formula, space group, theory, remark, result
ScZr9Al2, "P4/mmm, #123", DFT (r2SCAN), the crystal is unstable, negative of the reaction energy for H2 uptake 3.00 eV per molecule
Ti3MoRh, "Cmcm, #63", DFT (r2SCAN), the crystal is unstable, negative of the reaction energy for H2 uptake 1.71 eV per molecule
A15 Nb3Rh, -, DFT (r2SCAN), -, negative of the reaction energy for H2 uptake 0.79 eV per molecule; first-step gravimetric H2 capacity 0.26 %
Sc3Ni3Ga, Cmcm, DFT (r2SCAN), the crystal is unstable, negative of the reaction energy for H2 uptake 2.09 eV per molecule
Y3ZnIn2, "P-3m1, #164", DFT (r2SCAN), the crystal is unstable, negative of the reaction energy for H2 uptake 2.40 eV per molecule
Sc2Ni2Sn, Cmmm, DFT (r2SCAN), the crystal is unstable, negative of the reaction energy for H2 uptake 1.75 eV per molecule
ZrIr, "Cmcm, #63", DFT (r2SCAN), -, negative of the reaction energy for H2 uptake 0.60 eV per molecule; first-step gravimetric H2 capacity 0.36 %